DFT results

| formula | space group | case | theory | remark | isotropic ⁴⁷Ti hyperfine coupling a [MHz] | axial ⁴⁷Ti hyperfine coupling b (A∥ = a + 2b) [MHz] | quadrupole coupling eQVzz/h of ⁴⁷Ti [MHz] | field-gradient asymmetry η | net spin on the atom (in its Voronoi cell) [electrons] | net s spin on the atom (in its PAW sphere) [electrons] |
|---|---|---|---|---|---|---|---|---|---|---|
| anatase TiO2 | I41/amd | F on O's site next to Y on Ti's site, charge +1, spin 1/2, about C2v symmetry, nucleus: Ti with 6 O at 1.82 to 2.14 Å, 2.14 Å from the atom with the most spin, mean of 2 alike | DFT-HSE06 | a lower, rearranged state exists | 2.77 | -0.15 | 29.0 | 0.52 | -0.019 | -0.001 |